DFT results

When nickel incorporated on the aluminum sublattice (Ni(Al)) in sapphire (aluminium oxide) (defect density 1e20 cm-3, -1 charge state, 2 unpaired spins, 300 K, BTE-RTA, electron-phonon scattering not included) is calculated with PBEsol (partly with r2SCAN force constants) + T-matrix and Boltzmann transport (remark: the same calculation in r2SCAN missed its lab check on dopants that give free carriers; the defect's scattering is probably a little low; leaves out scattering by the defect's spin or reorientation), the phonon frequency at 50% thermal conductivity accumulation is 4.3 THz and the phonon MFP Λ at κ_cum/κ_L = 50% is 51 nm.
When the oxidative attack of H2O2 on the Si–Sn bond of the SiH2(OH)–SnH3 cluster model of SiGeSn in water (3 additional explicit water molecules, 1 M etchant, stepwise oxidation) is calculated with LC-ωPBE-D3(BJ)/SMD//B3LYP-D4 (remark: this method missed its lab check), the ΔG of the reactant complex vs. separated reactants (25 °C) is 23.1 kJ/mol, the G_rel(TS1) for Si-O formation, Si-Sn scission and H transfer (T = 25 °C, separated reactants = 0) is 67.6 kJ/mol, the Gibbs free energy of the intermediate (bond cleaved, new group on the central atom) relative to the separated reactants at 25 °C is 73.0 kJ/mol, the Gibbs energy of the second transition state relative to the separated reactants (Sn-O forms, O-O breaks and H transfer, 25 °C) is 110.3 kJ/mol and the product-complex free energy at 25 °C, referenced to the free reactants is -437.5 kJ/mol.
When an O atom (of a hydroxyl; neighbours Ga at 1.90 Å (which has 5 O), Ga at 2.01 Å (6 O); H at 0.969 Å; 0.97 Å from the defect) at interstitial H (charge +1; as a hydroxyl; nearest metals Ga at 2.3 Å, Ga at 2.6 Å, Ga at 2.7 Å, Ga at 2.8 Å and Ga at 2.9 Å) in Ga2O3 (amorphous) is calculated with LAK with a full core hole on r2SCAN geometries (remark: such values missed their lab check; a learned potential made the glass; includes a lasting rearrangement of the glass), the O K-edge XANES onset shift (same atom, with defect minus without) is 1.39 eV and the O K-edge absorption centroid shift relative to the same atom without the defect is 0.55 eV.
We ran PBEsol ΔSCF on r2SCAN+rVV10 geometries on a surface Ni atom (bonded to 4 Si, and to O of the adsorbate; level with the adsorbate-free surface's top heavy atom) beside reacted O3 (split into O (on Si) and 2 × O (on Ni and Si)) on clean NiSi(010) (Pnma setting, b the shortest axis) (0.89 nm⁻² coverage) (remark: its lab check passed, but had no case like this; the thin slab distorts; the surface is metastable, as it has a lower form; its calibration, in a metal, may not carry over; other products may be lower) and found that its binding energy E_b of the nickel 2p3/2 level with respect to the Fermi energy after calibration to one experimental line is 852.53 eV.